DFT results

Compound	Symmetry	Case	Theory	Remark	Result
Nb3Ru2N5	R-3m, no. 166	-	DFT (PBE)	-	lattice parameter a 3.202 Å; lattice constant c 35.29 Å; density 8.761 g cm⁻³; average nearest-neighbor distance 2.153 Å; shortest bond length from N to its first coordination sphere 2.073 Å; largest N–ligand distance in the first coordination shell 2.266 Å
Li4GeCO6	C2, no. 5	under an applied pressure of 16 GPa	HSE06@PBE	-	calculated E_gap 6.6 eV
PtCoFe	Imm2, no. 44	-	revTPSS	-	electronic density of states near the Fermi level (within about 0.2 eV) 1.041 states/eV per atom; mean magnitude of the group velocity on the Fermi surface 2.917 10⁵ m/s; spin polarization P close to the Fermi level -68.20 %; maximum local spin moment 2.778 μ_B
InAlO3	Imma	at 9 GPa	DFT (LDA)	-	cell volume per atom 9 Å^3/atom
Cu3AuMg2	R-3m, no. 166	+1.5% (0001) biaxial strain	PBE+D3	-	electronic density of states near the Fermi level (within about 0.2 eV) 0.432 states/eV per atom
Ti2HfSr3O9	P4/mmm, no. 123	-	DFT (r2SCAN)	doubtful	harmonic average of the effective mass of holes over crystal directions 1.307 mₑ
NiCo2PAs2	Cmc21, no. 36	-	DFT (PBE)	-	total magnetic moment per atom 0.0 μB per atom
Al2CuHgO4	P-6m2, no. 187	-	DFT (PBE)	-	electronic density of states near the Fermi level (within about 0.2 eV) 0.229 states/eV per atom; spin polarization P close to the Fermi level -39.18 %; maximum local spin moment 0.213 μ_B
Cu2La2SrO6	I4/mmm, no. 139	-	DFT (PBE)	-	calculated E_gap 0.0 eV
GaAlInYO6	R3, no. 146	+1% (0001) biaxial strain	DFT (r2SCAN)	-	strain energy per atom 2.933 meV per atom; average in-plane stress (tensile positive) 4.380 GPa
Al3P2As	P3m1, no. 156	-	DFT (PBEsol)	-	lowest optical-branch frequency at the BZ center (negative for an imaginary mode) 74.99 cm^-1; ⟨ε∞⟩ 8.678
L10 AgAu	-	+0.5% (100) biaxial strain	DFT (PBE)	-	lowest optical-branch frequency at the BZ center (negative for an imaginary mode) 86.38 cm^-1